Experiment gives Ag (Fm-3m) a shear modulus of 27 GPa (approximate), a Young's modulus of 75.8 GPa (fcc), a C11 of 124 GPa (single crystal, 300 K) and a C12 of 90.7 GPa (fcc, single crystal, 298 K, adiabatic). According to DFT-PBEsol, elemental silver (Ag) has an average DOS within approximately ±0.2 eV of the Fermi level of 0.263 states/eV per atom, an average vF of 14.18 10⁵ m/s, a Voigt–Reuss–Hill shear modulus of 35.39 GPa, a Young's modulus (Voigt–Reuss–Hill average) of 96.63 GPa, a C11 of 144.7 GPa and a C12 of 107.0 GPa.